GGA-PBEsol gives Ba₂SeO (#123) (remark: doubtful: the cell and its end members may not have kept one structure) an energy of mixing from BaO and BaSe in the Fm-3m structure of 314 meV/atom.